DFT results

Q: What does PBE give for the (010) face of monoclinic InSn (C2/m) (d_slab = 11.3 Å)?
A: The surface energy is 0.33 J/m2.

Task: estimate the LDA result for the (111) surface of Ni (Fm-3m) (4.0 Å film) (remark: doubtful: it includes the strain energy of another functional's geometry).
Answer: surface energy 2.59 J/m2
In the lab, Ni (Fm-3m) shows a mean surface energy of 1.94 J/m² (at melting point, in vacuum, zero creep).

Q: What does PBEsol+D3 give for the (11-20) face of trigonal CdZn3O4 (P3m1) (d_slab = 5.0 Å) (remark: doubtful: it includes the strain energy of another functional's geometry)?
A: The surface energy is 1.33 J/m2.

Task: estimate the PBE result for the (110) face of tetragonal MnCuZn2 (P4/mmm) (d_slab = 3.8 Å).
Answer: surface energy 1.33 J/m2